DFT results

1. CuBiO$_{2}$ (space group P3m1), 16 GPa: PBE+U+D3(BJ) theoretical E$_{g}$ (direct) 0.990 eV
2. CuGaAsCl (space group I2$_{1}$2$_{1}$2$_{1}$): DFT-PBE theoretical E$_{g}$ (direct) 0.340 eV
3. HfZrGe$_{2}$O$_{8}$ (space group I$\bar{4}$), under biaxial strain of +1.6% in the (001) plane, other dimensions fixed: DFT-PBEsol theoretical E$_{g}$ (direct) 3.627 eV
4. HfZrSnGeO8 (space group Pm), -1.5% uniaxial strain along [001]: DFT-PBE theoretical E$_{g}$ (direct) 2.186 eV
5. SnSrHf$_{2}$O$_{6}$ (space group Amm2): DFT-PBEsol theoretical E$_{g}$ (direct) 3.350 eV
6. CaSrSn$_{2}$O$_{6}$ (space group Fm$\bar{3}$m): r2SCAN+D3(BJ) theoretical E$_{g}$ (direct) 2.421 eV
7. strontium aluminum tantalate (Sr$_{2}$AlTaO$_{6}$) (space group P4/mmm): DFT-r2SCAN theoretical E$_{g}$ (direct) 2.067 eV
8. Al$_{5}$P$_{4}$As (space group I$\bar{4}$), -3% (001) biaxial strain: HSE06@PBE theoretical E$_{g}$ (direct) 2.308 eV
9. chalcopyrite CGSe (space group I$\bar{4}$2d), under biaxial strain of +2.4% in the (001) plane, other dimensions fixed: mBJ theoretical E$_{g}$ (direct) 0.806 eV; vs experiment: unstrained CuGaSe2 (chalcopyrite, I-42d): band gap 1.68 eV
10. MgCdSe$_{2}$ (space group R3m), in the unit cell of MgZnSe$_{2}$: HSE06@PBE theoretical E$_{g}$ (direct) 2.400 eV
11. lithium beryllium silicate (Li$_{2}$BeSiO$_{4}$) (space group Pc): DFT-PBE theoretical E$_{g}$ (direct) 6.443 eV
12. GST-124 (GeSb$_{2}$Te$_{4}$), two-dimensional structure, both in-plane lattice constants changed by +3%: DFT-PBE (remark: doubtful: the gap is so narrow that the bands may be crossed or inverted) theoretical E$_{g}$ (direct) 0.363 eV
13. wurtzite zinc monoxide: GW (G0W0@PBE) theoretical E$_{g}$ (direct) 1.924 eV; vs experiment: band gap 3.44 eV (wurtzite, direct, low temperature)
14. zinc-blende aluminum monophosphide: GW (G0W0@PBE) theoretical E$_{g}$ (direct) 3.949 eV; vs experiment: smallest direct gap 3.6 eV (cubic, 4.2 K, at Γ point)
15. Sn2BiTaO6 (space group Pmm2): HSE06@PBE theoretical E$_{g}$ (direct) 2.626 eV
16. copper difluoride (CuF$_{2}$) (space group Pbca), uniaxial strain ∥ [100]: +1%: r2SCAN+D3(BJ) theoretical E$_{g}$ (direct) 1.751 eV